DFT results

Task: estimate the r²SCAN + spin-orbit coupling result for FeGa3 (P42/mnm) (remark: The undoped crystal's own electrons and holes change the coefficient by 10 μV/K or more up to 10¹⁹ per cm³ at 600 K and up to 10²⁰ at 900 K, and the second set's often at heavier doping and lower temperature too. Those values, of which some even have their sign reversed, hang on the gap, and on giving electrons and holes the same relaxation time. HSE06 gives these bands a gap of 0.94 eV).
Answer: thermopower of the undoped material at 300 K assuming DOS-proportional scattering -540 μV/K, thermopower of the undoped material at 600 K assuming DOS-proportional scattering -173 μV/K and thermopower of the undoped material at 900 K assuming DOS-proportional scattering -116 μV/K